Calculated properties

compound  system  functional  remark  ²⁹Si isotropic hf coupling (A_xx + A_yy + A_zz)/3 [MHz]  anisotropic part b of the silicon-29 hyperfine interaction (where A∥ = a + 2b) [MHz]
c-silicon  complex of interstitial H and substitutional Pt, charge 0, spin 1/2, about Cs symmetry, nucleus: Si with 4 Si at 2.36 to 2.38 Å, 3.89 Å from the atom with the most spin, mean of 2 alike  r2SCAN on HSE06 geometries  the isotropic part lacks core polarization  -17.1  -2.93